Sn4S7Se (space group R3m, #160) was studied in hybrid DFT (HSE06), where its calculated bandgap equals 1.73 eV.
Within HSEsol, HfSSe (space group P-3m1) (P-3m1 order with 12% unlike pairs) is found to have a calculated bandgap of 0.72 eV.
WHfO4 (space group Pc, #7) (-0.5% (001) biaxial strain) was studied in DFT (LDA), where its calculated bandgap equals 0.00 eV.
Within revPBE, AgIr (space group P-6m2, #187) (at the lattice parameters of CoAg) is found to have a calculated bandgap of 0.00 eV.
SnPbSSe (space group Amm2, #38) (under an applied pressure of 6 GPa) was studied in GLLB-SC, where its calculated bandgap equals 0.87 eV.
An isolated sheet of titanium(IV) sulfide was studied in DFT (PBE) (remark: doubtful: the gap is so narrow that the bands may be crossed or inverted), where its calculated bandgap equals 0.13 eV.
Within DFT (PBE), an isolated sheet of nickel dichloride (at the lattice parameters of ZnCl2) is found to have a calculated bandgap of 1.19 eV.
PbSiSb2 (space group R3m, #160) was studied in rVV10, where its calculated bandgap equals 0.00 eV.